Simulation summary

At the DFT (r2SCAN) level, the F-N pair (F_{i}–N_{O}) in monoclinic hafnium dioxide (remark: N_O–F_i(+2) can rearrange into a lower defect; the host may rearrange around N_O–F_i(+2); N_O–F_i can rearrange into a lower defect; the host may rearrange around F_i(0); F_i can rearrange into a lower defect) shows an association energy (N_{O}²⁺ + F_{i}⁰ → (N_{O}–F_{i})²⁺, energy cost of separating the pair) of 1.84 eV.

According to r2SCAN+U, a (001) slab of indium chromium oxide (InCrO4) [Cmcm, #63] (half a plane of In termination above O) has a specific surface energy of 0.68 J/m².

According to r2SCAN+U, the (110) surface of K6Co2O5 [P42/mnm] (ending in K over K6Co2O6, from the bulk band edges) has an ionization potential (IP) of 2.17 eV.

At the r2SCAN+rVV10 level, a self-localized electron in C11H10Cu2I2N2S [P-1, #2] (remark: no self-trapped carrier was found) shows an EST of 0.00 eV.

According to r2SCAN with HSE06 band edges, a N substitutional on O (N_{O}) in barium silver gold oxide (Ba4AgAuO6) [Cmcm, #63] (Wyck. 8e, frac. coords [0.15, 0, 0]) has a number of unpaired electrons (q = +2) of 1, a number of unpaired electrons (q = +1) of 2, a number of unpaired electrons (q = 0) of 1 and a number of unpaired electrons (q = -1) of 0.00.

According to r2SCAN with HSE06 band edges, an O substitutional on P (O_{P}) in calcium iridium phosphide (CaIr2P2) [P3_221, #154] (growth conditions most conducive to defect formation) has an E_form at the VBM (q = 0) of 3.42 eV and an E_form at the VBM (q = -1) of 3.42 eV.

At the hybrid DFT (HSE06) level, the Sr-Mg pair (Sr_{La}–Mg_{Al}) in rhombohedral lanthanum aluminum oxide (remark: the host may rearrange around Mg_Al–Sr_La(+2)) shows a total magnetization for charge state q = +2 of 2 μ_B.

According to DFT (r2SCAN), a (0001) slab of intermetallic Sm2Co5Ga2 [R-3m, #166] (Co termination above Sm) has an electron work function of 2.92 eV.

At the DFT (r2SCAN) level, a dilute solid solution of tin in titanium trialuminide [I4/mmm, #139] (remark: it replaces Al; with a chemical potential of -0.34 eV for the replaced atom) shows an impurity solution energy relative to its pure element of 0.20 eV.

According to DFT (r2SCAN), a (10-11) slab of ordered Hf0.5Ti0.5As [P6_3mc, #186] (Ti termination above As) has an electron work function of 3.33 eV.

According to hybrid DFT (HSE06), the vacancy-vacancy pair (V_{W}–V_{W}) in 2H-tungsten diselenide (remark: v_W–v_W(-3) may not be converged; shallow levels aren't counted) has a lower limit of the stable charge-state range of -3 e.

At the r2SCAN with HSE06 band edges level, a Cl-site vacancy (V_{Cl}) in ErMoO4Cl [C2/m, #12] (remark: further charges may be stable) shows a zero-phonon line energy E_ZPL for capture of a hole by the defect with charge 0 of 2.45 eV, a reorganisation energy λ for hole capture by a centre of charge 0 of 1.18 eV, an average phonon energy for hole capture in charge state 0 of 74 meV, a lower limit on the Huang–Rhys factor for hole capture by a center of charge 0 of 16.0, a classical barrier ΔEb for non-radiative hole capture in the 0 charge state of 0.34 eV and an emission peak energy for radiative hole capture in charge state 0 of 1.27 eV.

At the DFT (r2SCAN) level, a neutral N-site vacancy (V_{N}) in Gd3ONSe2 [C2/m, #12] (μ_N at the N-rich limit) shows an unrelaxed E_form of 4.43 eV.

At the DFT (r2SCAN) level, a (001) slab of holmium copper sulfide (HoCuS2) [Pnma, #62] (Cu termination above half a plane of S and 2 Ho, from the bulk band edges) (remark: 4f levels left out) shows an ionization potential (IP) of 5.50 eV.

According to r2SCAN+rVV10, a (101) slab of ordered Mg0.2Hg0.8Se [I-4m2, #119] (Hg termination above Se and Hg and, on the other side, Se termination above Hg, Se and Mg) has a mean specific surface energy of 0.41 J/m² and a mean tensile surface stress averaged over in-plane directions of 0.2 N/m.

According to DD-RSH-CAM, a Cl substitutional on O (Cl_{O}) in LiHo3Ge2O8F2 [C2/c, #15] (Wyckoff position 8f (0.16, 0.43, 0.37)) (remark: 4f levels left out) has a (−/+) level relative to the valence band maximum of 5.59 eV and a (−/+) level's depth below the conduction band minimum of 2.51 eV.

According to r2SCAN with HSE06 band edges, a K substitutional on Ba (K_{Ba}) in BaGeTeO6 [P312, #149] has an emission linewidth at 300 K for electron capture by the 0 charge state of 0.72 eV.

At the r2SCAN with HSE06 band edges level, a Ba substitutional on K (Ba_{K}) in NaCl-type potassium hydride (chemical potentials set by the host's decomposition products) (remark: further charges may be stable) shows a formation energy (EF = Eg/2) of -0.21 eV.

According to hybrid DFT (HSE06), the N-Al pair (N_{O}–Al_{Sc}) in cubic scandium(III) oxide [Ia-3, #206] (remark: Al_Sc–N_O(+5) can rearrange into a lower defect; the host may rearrange around Al_Sc–N_O(+5)) has an association energy (Fermi level at the host's own trapped hole's level, energy cost of separating the pair) of 0.64 eV.

According to r2SCAN with HSE06 band edges, a native Mg interstitial (Mg_{i}) in magnesium tungsten nitride (Mg3WN4) [Pmn2_1, #31] has a (+/2+) level relative to the valence band maximum of 3.55 eV and a (+/2+) level's depth below the conduction band minimum of 1.27 eV.

According to hybrid DFT (HSE06), the Na-In pair (Na_{i}–In_{Si}) in silicon has an association energy (In_{Si}⁻ + Na_{i}⁺ → (In_{Si}–Na_{i})⁰, energy cost of separating the pair) of 0.67 eV.

According to DFT (r2SCAN), a neutral vanadium-site vacancy (v_{V}) in zinc metavanadate [Pbcn, #60] (μ_V at the V-rich limit) has an unrelaxed E_form of 16.61 eV and a change in net magnetisation of 1 μ_B.

According to r2SCAN+rVV10, the (001) surface of SbS2 [C2/m] (ending in S over Sb) has a mean specific surface energy of 0.21 J/m², a cleavage energy of 26.0 meV/Å^2 and a mean tensile surface stress averaged over in-plane directions of 0.4 N/m.

At the r2SCAN+rVV10 on a learned potential's paths level, Te vacancy hopping in scandium(III) telluride [Fddd, #70] (ion charge: -2, path: the easiest) shows a migration barrier of 1.61 eV.

According to r2SCAN+rVV10 with HSE06 band edges, a Mg substitutional on Sb (Mg_{Sb}) in rhombohedral antimony triiodide (chemical potentials set by the host's decomposition products) (remark: further charges may be stable) has a formation energy (EF = Eg/2) of 0.00 eV.

At the r2SCAN with HSE06 band edges level, Na vacancy in RbNa2BO3 [Pmmn] (remark: further charges may be stable) shows a zero-phonon line (ZPL) for electron capture at q = 0 of 3.45 eV, a lattice relaxation energy for electron capture by the 0 charge state of 1.20 eV, a mean phonon energy Eph for capture of an electron by the 0 charge state of 86 meV, a Huang–Rhys factor (lower bound) for electron capture in the 0 charge state of 14.0, a classical electron capture barrier for charge state 0 of 1.06 eV and a luminescence band maximum for radiative capture of an electron by the defect with charge 0 of 2.25 eV.

According to DD-RSH-CAM, C on As's site in CuGa3As2Se2 [P-4m2] has a (−/0) level relative to the valence band maximum of 0.05 eV and a (−/0) level's depth below the conduction band minimum of 1.24 eV.

According to r2SCAN+rVV10 with HSE06 band edges, a H-site vacancy (V_{H}) in C6H6NNaO3S [P2_1/c, #14] (defect on 4e at 0.14, 0.08, 0.8, at the chemical potentials of the phases the host would decompose to) (remark: further charges may be stable) has an E_form at the VBM (q = 0) of 0.99 eV and an E_form at the VBM (q = -1) of 3.73 eV.

According to DFT (r2SCAN), a (01-11) slab of dihafnium sulfide [P-3m1, #164] (Hf termination above S) has an electron work function of 3.62 eV.

At the hybrid DFT (HSE06) level, the (100) surface of SrSn(PO4)2 [C2/c] (ending in half a plane of Sr over O, from the bulk band edges) shows an ionization potential (IP) of 5.76 eV.

According to r2SCAN+rVV10, a (1-20) slab of C2H10Ga2Ge4N2O12 [P-1, #2] (2 O termination above 2 H, from the bulk band edges) has an ionization potential (IP) of 7.65 eV.

At the r2SCAN with HSE06 band edges level, an Ag-site vacancy (V_{Ag}) in Ag2Al2TeS3 [C2, #5] (growth conditions most conducive to defect formation) (remark: further charges may be stable) shows a formation energy (EF = Eg/2) of 0.19 eV.